LaY6In in P4/mmm was studied in r2SCAN, where its shear modulus μ equals 25.1 GPa, its Young's modulus equals 62.2 GPa, its Poisson's ratio (μ) equals 0.24, its mass per unit volume equals 5.13 g/cm3, its hydrostatic bulk modulus equals 39.8 GPa and its Ranganathan–Ostoja-Starzewski anisotropy index equals 1.0.
Within r2SCAN, yttrium indium oxide in P6<sub>3</sub>/mmc is found to have a shear modulus μ of 63.7 GPa, a Young's modulus of 168 GPa, a Poisson's ratio (μ) of 0.32, a mass per unit volume of 5.91 g/cm3, a hydrostatic bulk modulus of 158 GPa and a Ranganathan–Ostoja-Starzewski anisotropy index of 0.07.
RuZn<sub>15</sub> in P-6m2 was studied in r2SCAN, where its shear modulus μ equals 43.4 GPa, its Young's modulus equals 115 GPa, its Poisson's ratio (μ) equals 0.32, its mass per unit volume equals 8.08 g/cm3, its hydrostatic bulk modulus equals 108 GPa and its Ranganathan–Ostoja-Starzewski anisotropy index equals 0.01.
TaWNi<sub>6</sub> in Pmm2 was studied in r2SCAN, where its shear modulus μ equals 99.4 GPa, its Young's modulus equals 264 GPa, its Poisson's ratio (μ) equals 0.33, its mass per unit volume equals 12.6 g/cm3, its hydrostatic bulk modulus equals 258 GPa and its Ranganathan–Ostoja-Starzewski anisotropy index equals 0.45.
Within r2SCAN, Ti<sub>2</sub>CrGa in P4/mmm is found to have a shear modulus μ of 78.0 GPa, a Young's modulus of 197 GPa, a Poisson's ratio (μ) of 0.26, a mass per unit volume of 6.09 g/cm3, a hydrostatic bulk modulus of 139 GPa and a Ranganathan–Ostoja-Starzewski anisotropy index of 0.19.
La<sub>6</sub>ZnGe<sub>2</sub>S<sub>14</sub> in P3 was studied in r2SCAN, where its shear modulus μ equals 30.4 GPa, its Young's modulus equals 78.6 GPa, its Poisson's ratio (μ) equals 0.29, its mass per unit volume equals 4.55 g/cm3, its hydrostatic bulk modulus equals 63.3 GPa and its Ranganathan–Ostoja-Starzewski anisotropy index equals 0.19.
Within r2SCAN, YMg<sub>2</sub>Rh in Cmcm is found to have a shear modulus μ of 30.0 GPa, a Young's modulus of 78.5 GPa, a Poisson's ratio (μ) of 0.31, a mass per unit volume of 4.67 g/cm3, a hydrostatic bulk modulus of 67.7 GPa and a Ranganathan–Ostoja-Starzewski anisotropy index of 1.2.
TiV<sub>3</sub>O<sub>9</sub> in Cc was studied in r2SCAN+U, where its shear modulus μ equals 29.0 GPa, its Young's modulus equals 70.6 GPa, its Poisson's ratio (μ) equals 0.22, its mass per unit volume equals 2.85 g/cm3, its hydrostatic bulk modulus equals 39.8 GPa and its Ranganathan–Ostoja-Starzewski anisotropy index equals 0.79.
hexagonal perovskite Ba<sub>3</sub>Cr<sub>2</sub>WO<sub>9</sub> was studied in r2SCAN+U, where its shear modulus μ equals 86.7 GPa, its Young's modulus equals 216 GPa, its Poisson's ratio (μ) equals 0.24, its mass per unit volume equals 7.07 g/cm3, its hydrostatic bulk modulus equals 140 GPa and its Ranganathan–Ostoja-Starzewski anisotropy index equals 0.04.
γ-tellurium dioxide in P2<sub>1</sub>2<sub>1</sub>2<sub>1</sub> was studied in r2SCAN, where its shear modulus μ equals 29.1 GPa, its Young's modulus equals 64.5 GPa, its Poisson's ratio (μ) equals 0.11, its mass per unit volume equals 5.57 g/cm3, its hydrostatic bulk modulus equals 27.5 GPa and its Ranganathan–Ostoja-Starzewski anisotropy index equals 1.0. Experimentally, TeO2 (P41212) has a Poisson's ratio of 0.33. Experimentally, TeO2 (amorphous) has a Young's modulus of 50.7 GPa (298 K, ultrasonic). Experimentally, TeO2 (paratellurite, P41212) has a density of 5.99 g/cm³ (298 K) and a bulk modulus of 45 GPa (298 K, adiabatic). Experimentally, TeO2 (tetragonal, P41212) has a shear modulus of 20.42 GPa (293 K, Hill average from single-crystal constants, ultrasonic pulse).
Ba2Au7Ge in P-4m2 was studied in r2SCAN, where its shear modulus μ equals 9.9 GPa, its Young's modulus equals 28.4 GPa, its Poisson's ratio (μ) equals 0.44, its mass per unit volume equals 11.7 g/cm3, its hydrostatic bulk modulus equals 73.1 GPa and its Ranganathan–Ostoja-Starzewski anisotropy index equals 2.0.
Within r2SCAN, Cu<sub>6</sub>InSn in Pmm2 is found to have a shear modulus μ of 44.5 GPa, a Young's modulus of 119 GPa, a Poisson's ratio (μ) of 0.34, a mass per unit volume of 9.17 g/cm3, a hydrostatic bulk modulus of 123 GPa and a Ranganathan–Ostoja-Starzewski anisotropy index of 0.28.
Within r2SCAN, monoclinic lithium stannate is found to have a shear modulus μ of 58.2 GPa, a Young's modulus of 146 GPa, a Poisson's ratio (μ) of 0.25, a mass per unit volume of 5.03 g/cm3, a hydrostatic bulk modulus of 96.5 GPa and a Ranganathan–Ostoja-Starzewski anisotropy index of 2.1. Experiment gives it a density of 4.98 g/cm³ (β, single crystal, X-ray density, X-ray diffraction).
Within r2SCAN+U, Ca3Ni3PdO8 in R-3m is found to have a shear modulus μ of 76.8 GPa, a Young's modulus of 195 GPa, a Poisson's ratio (μ) of 0.27, a mass per unit volume of 5.03 g/cm3, a hydrostatic bulk modulus of 142 GPa and a Ranganathan–Ostoja-Starzewski anisotropy index of 0.03.
Ag<sub>6</sub>Au<sub>2</sub>Sb in Immm was studied in r2SCAN, where its shear modulus μ equals 22.2 GPa, its Young's modulus equals 62.0 GPa, its Poisson's ratio (μ) equals 0.40, its mass per unit volume equals 11.7 g/cm3, its hydrostatic bulk modulus equals 101 GPa and its Ranganathan–Ostoja-Starzewski anisotropy index equals 1.1.
Within r2SCAN, LaAgO2 in P63/mmc is found to have a shear modulus μ of 23.0 GPa, a Young's modulus of 64.1 GPa, a Poisson's ratio (μ) of 0.39, a mass per unit volume of 5.95 g/cm3, a hydrostatic bulk modulus of 98.3 GPa and a Ranganathan–Ostoja-Starzewski anisotropy index of 5.2.
CoPt<sub>6</sub>Al in P4/mmm was studied in r2SCAN, where its shear modulus μ equals 90.1 GPa, its Young's modulus equals 241 GPa, its Poisson's ratio (μ) equals 0.34, its mass per unit volume equals 17.8 g/cm3, its hydrostatic bulk modulus equals 246 GPa and its Ranganathan–Ostoja-Starzewski anisotropy index equals 0.31.
CaScBi2 in R-3m was studied in r2SCAN+rVV10, where its shear modulus μ equals 15.2 GPa, its Young's modulus equals 41.3 GPa, its Poisson's ratio (μ) equals 0.36, its mass per unit volume equals 6.96 g/cm3, its hydrostatic bulk modulus equals 47.3 GPa and its Ranganathan–Ostoja-Starzewski anisotropy index equals 7.8.
Nb<sub>6</sub>WMn in I4/mmm was studied in r2SCAN, where its shear modulus μ equals 52.8 GPa, its Young's modulus equals 143 GPa, its Poisson's ratio (μ) equals 0.36, its mass per unit volume equals 9.67 g/cm3, its hydrostatic bulk modulus equals 168 GPa and its Ranganathan–Ostoja-Starzewski anisotropy index equals 0.24.
BaCoZnGa2 in P4/mmm was studied in r2SCAN, where its shear modulus μ equals 44.1 GPa, its Young's modulus equals 109 GPa, its Poisson's ratio (μ) equals 0.23, its mass per unit volume equals 6.43 g/cm3, its hydrostatic bulk modulus equals 67.3 GPa and its Ranganathan–Ostoja-Starzewski anisotropy index equals 1.3.
Within r2SCAN, ScTiMo<sub>2</sub>C<sub>3</sub> in Cm is found to have a shear modulus μ of 115 GPa, a Young's modulus of 288 GPa, a Poisson's ratio (μ) of 0.25, a mass per unit volume of 6.25 g/cm3, a hydrostatic bulk modulus of 192 GPa and a Ranganathan–Ostoja-Starzewski anisotropy index of 0.20.
Ca2MnO4 in I4/mmm was studied in r2SCAN+U, where its shear modulus μ equals 98.9 GPa, its Young's modulus equals 246 GPa, its Poisson's ratio (μ) equals 0.24, its mass per unit volume equals 4.11 g/cm3, its hydrostatic bulk modulus equals 159 GPa and its Ranganathan–Ostoja-Starzewski anisotropy index equals 0.07. Experimentally, Ca2MnO4 (I4/mmm) has a density of 4.067 g/cm³ (K2NiF4 type, powder, 298 K, from measured lattice constants, X-ray density).
Na3Tl2InO6 in C2/m was studied in r2SCAN, where its shear modulus μ equals 49.7 GPa, its Young's modulus equals 127 GPa, its Poisson's ratio (μ) equals 0.27, its mass per unit volume equals 7.28 g/cm3, its hydrostatic bulk modulus equals 90.4 GPa and its Ranganathan–Ostoja-Starzewski anisotropy index equals 0.41.
Sc<sub>5</sub>Rh<sub>4</sub>Cu in P4/mmm was studied in r2SCAN, where its shear modulus μ equals 60.3 GPa, its Young's modulus equals 158 GPa, its Poisson's ratio (μ) equals 0.31, its mass per unit volume equals 6.98 g/cm3, its hydrostatic bulk modulus equals 136 GPa and its Ranganathan–Ostoja-Starzewski anisotropy index equals 0.09.
Within r2SCAN, Sr<sub>2</sub>Ca<sub>3</sub>Ga<sub>5</sub>Si<sub>5</sub> in P-6m2 is found to have a shear modulus μ of 44.3 GPa, a Young's modulus of 107 GPa, a Poisson's ratio (μ) of 0.20, a mass per unit volume of 3.87 g/cm3, a hydrostatic bulk modulus of 55.5 GPa and a Ranganathan–Ostoja-Starzewski anisotropy index of 0.35.
Within r2SCAN, Y4C2As in Cmcm is found to have a shear modulus μ of 64.3 GPa, a Young's modulus of 158 GPa, a Poisson's ratio (μ) of 0.23, a mass per unit volume of 5.28 g/cm3, a hydrostatic bulk modulus of 97.4 GPa and a Ranganathan–Ostoja-Starzewski anisotropy index of 0.17.
Ta<sub>2</sub>NbC<sub>3</sub> in Immm was studied in r2SCAN, where its shear modulus μ equals 227 GPa, its Young's modulus equals 555 GPa, its Poisson's ratio (μ) equals 0.22, its mass per unit volume equals 12.2 g/cm3, its hydrostatic bulk modulus equals 331 GPa and its Ranganathan–Ostoja-Starzewski anisotropy index equals 0.26.
α-zinc metaphosphate in C2/c was studied in r2SCAN, where its shear modulus μ equals 45.4 GPa, its Young's modulus equals 116 GPa, its Poisson's ratio (μ) equals 0.28, its mass per unit volume equals 3.63 g/cm3, its hydrostatic bulk modulus equals 83.9 GPa and its Ranganathan–Ostoja-Starzewski anisotropy index equals 0.81. In experiments on ZnP2O6 (amorphous), the density is 2.88 g/cm³ (melt-quenched glass).
BaScMgBi<sub>2</sub> in I-4m2 was studied in r2SCAN+rVV10, where its shear modulus μ equals 19.0 GPa, its Young's modulus equals 48.9 GPa, its Poisson's ratio (μ) equals 0.28, its mass per unit volume equals 6.49 g/cm3, its hydrostatic bulk modulus equals 37.8 GPa and its Ranganathan–Ostoja-Starzewski anisotropy index equals 0.49.
Within r2SCAN, Sr<sub>3</sub>Rh<sub>7</sub>Cu<sub>2</sub> in R-3m is found to have a shear modulus μ of 47.5 GPa, a Young's modulus of 127 GPa, a Poisson's ratio (μ) of 0.33, a mass per unit volume of 8.63 g/cm3, a hydrostatic bulk modulus of 126 GPa and a Ranganathan–Ostoja-Starzewski anisotropy index of 0.13.
Within r2SCAN, LaZrSn in I4/mmm is found to have a shear modulus μ of 37.6 GPa, a Young's modulus of 94.8 GPa, a Poisson's ratio (μ) of 0.26, a mass per unit volume of 6.57 g/cm3, a hydrostatic bulk modulus of 66.1 GPa and a Ranganathan–Ostoja-Starzewski anisotropy index of 0.69.
C<sub>9</sub>H<sub>16</sub>O in P3<sub>1</sub> was studied in r2SCAN+rVV10, where its shear modulus μ equals 5.0 GPa, its Young's modulus equals 13.0 GPa, its Poisson's ratio (μ) equals 0.31, its mass per unit volume equals 1.21 g/cm3, its hydrostatic bulk modulus equals 11.2 GPa and its Ranganathan–Ostoja-Starzewski anisotropy index equals 1.2.